## PdCu₂Be₃ intermetallic [P-3m1, no. 164], neutral Cu vacancy (V_Cu), copper-rich environment
r2SCAN+rVV10 results
E_f: 1.22 eV

## Ag3Mg2TaO6 [P63/mcm], neutral O vacancy, O-rich
r2SCAN results
E_f: 4.66 eV

## Ti₂Ni₄Pd₅Al intermetallic [P4/mmm, no. 123], neutral Ti vacancy (V_Ti), titanium-rich environment
LDA results
E_f: 4.25 eV

## LiTa(BO3)2 [R-3], neutral O vacancy, O-rich
r2SCAN results
E_f: 6.35 eV

## orthorhombic Mo₃Al₂O₁₂, neutral O vacancy (V_O), oxygen-rich environment
r2SCAN results
E_f: 5.22 eV

## Ni₃Cu intermetallic [I4/mmm, no. 139], neutral Ni vacancy (V_Ni), nickel-rich environment
r2SCAN results
E_f: 1.48 eV

## Mg2Zn16P6Se9 [F222], neutral Zn vacancy, Zn-rich
r2SCAN+rVV10 results
E_f: 0.96 eV

## potassium tantalum selenide K₄Ta₂Se₉ [P-1, no. 2], neutral Ta vacancy (V_Ta), tantalum-rich environment
r2SCAN results
E_f: 4.21 eV

## Bi₄GeTe₇ [P-3m1, no. 164], neutral Ge vacancy (V_Ge), germanium-rich environment
r2SCAN+rVV10 results
E_f: 0.54 eV

## barium bismuth vanadium oxide Ba₁₂BiV₇O₃₂ [Cm, no. 8], neutral O vacancy (Vac_O), oxygen-rich environment
r2SCAN results
E_f: 0.37 eV

## cobalt manganese chromium sulfide Co₈Mn₇CrS₁₆ [P-4, no. 81], neutral S vacancy (V_S), sulfur-rich environment
r2SCAN results
E_f: 4.01 eV

## SrLa2W2ReN9 [P-1], neutral N vacancy, N-rich
r2SCAN results
E_f: 1.99 eV

## MnCo₄Al₅ intermetallic [P4/mmm, no. 123], neutral Mn vacancy (V_Mn), manganese-rich environment
r2SCAN results
E_f: 1.10 eV

## palladium scandium oxide Pd₂Sc₂O₇ [Fd-3m, no. 227], neutral O vacancy (V_O), oxygen-rich environment
r2SCAN results
E_f: 1.89 eV

## Cu2Cd2Zn5GeS10 [C2], neutral Cd vacancy, Cd-rich
r2SCAN+rVV10 results
E_f: 2.17 eV

## Mg30CdFeO32 [P4/mmm], neutral O vacancy, O-rich
r2SCAN+U results
E_f: 5.72 eV

## yttrium aluminum selenide Y₄AlSe₂ [Cmcm, no. 63], neutral Se vacancy (V_Se), selenium-rich environment
r2SCAN+rVV10 results
E_f: 4.66 eV

## Ti4MoSe4 [I4/m], neutral Se vacancy, Se-rich
r2SCAN results
E_f: 3.93 eV

## Ta₃GaAg₃KO₁₂ [P2₁/m, no. 11], neutral O vacancy (V_O), oxygen-rich environment
PBEsol results
E_f: 0.30 eV

## magnesium iridium zinc boride Mg₂Ir₅ZnB₂ [P4/mbm, no. 127], neutral Mg vacancy (V_Mg), magnesium-rich environment
r2SCAN results
E_f: 3.41 eV

## Ba4As2Se [I-42d], neutral Se vacancy, Se-rich
r2SCAN results
E_f: 5.00 eV

## Ba4Pt6O19 [I23], neutral O vacancy, O-rich
r2SCAN results
E_f: -0.70 eV

## In₂CuPS₂ [I-4m2, no. 119], neutral Cu vacancy (V_Cu), copper-rich environment
r2SCAN results
E_f: 0.61 eV

## YMoS3 [P-31m], neutral Mo vacancy, Mo-rich
r2SCAN results
E_f: 1.35 eV

## manganese cobalt nickel germanide MnCoNiGe [F-43m, no. 216], neutral Co vacancy (V_Co), cobalt-rich environment
r2SCAN results
E_f: -0.10 eV

## sodium silver manganese chloride Na₄Ag₂MnCl₈ [Pmmm, no. 47], neutral Ag vacancy (V_Ag), silver-rich environment
r2SCAN+rVV10 results
E_f: 0.49 eV

## wolframite InTaO4 [P2/c], neutral O vacancy, O-rich
r2SCAN results
E_f: 5.11 eV

## half-Heusler SnNiHf [F-43m, no. 216], neutral Ni vacancy (V_Ni), nickel-rich environment
r2SCAN results
E_f: 2.35 eV

## calcium scandium rhodium oxide Ca₂ScRhO₆ [P2₁/c, no. 14], neutral O vacancy (V_O), oxygen-rich environment
r2SCAN results
E_f: 2.57 eV

## ScTi2N3 [Immm], neutral N vacancy, N-rich
r2SCAN results
E_f: 3.44 eV

## lithium nickel molybdenum oxide LiNi₇Mo₈O₃₂ [C2, no. 5], neutral O vacancy (V_O), oxygen-rich environment
r2SCAN results
E_f: 0.55 eV

## cobalt tungsten nitride CoWN₂ [P6₃/mmc, no. 194], neutral N vacancy (V_N), nitrogen-rich environment
r2SCAN results
E_f: 2.30 eV